Calculated properties

| Formula | Space group | Case | Theory | Result | measured |
|---|---|---|---|---|---|
| C-type aluminum metaphosphate | - | - | HSE | calculated Eg 7.99 eV | - |
| MgHf7S12 | C2 | NM calculation | r²SCAN | V/N 20.0 Å³/atom | - |
| Ba2La5Cu10Au2 | R-3m | - | r²SCAN | V/N 24.4 Å³/atom | - |
| Nb4W5 | Im-3m | face: (4 3 1) | r²SCAN | mean specific surface energy of the Wulff polyhedron 2.92 J m⁻²; flatness of the Wulff construction 1; elongation of the crystal's equilibrium form 1; sphericity Ψ of the equilibrium particle shape 0.94; E_form (5 nm NP) 0.347 eV/atom | - |
| BaCN2 (barium cyanamide) | Pa-3 | - | r2SCAN+rVV10 | crystal density 3.97 g/cm3; formation energy with respect to competing phases 24 meV atom⁻¹; cohesive energy per atom 5.85 eV/atom | BaCN2 (orthorhombic, Pn21a or Pnma): density = 3.11 g/cm³ (single crystal, X-ray density, X-ray diffraction) |
| LaTi6N9 | P-31m | - | r²SCAN | formation enthalpy -1.69 eV/atom | - |
| distorted inverse spinel lithium copper vanadate | - | - | r²SCAN | crystal density 4.34 g/cm3; formation energy with respect to competing phases 5 meV atom⁻¹; cohesive energy per atom 5.10 eV/atom | - |
| Li3Cd28VSe32 | P-43m | - | r2SCAN+rVV10 | formation enthalpy -0.74 eV/atom | - |